Simulation summary

compound; space group; theory; lowest optical phonon at the zone centre (negative if imaginary) [cm⁻¹]
rhombohedral Ca1 F6 Pd1; No. 148; GGA-PBEsol; 98.08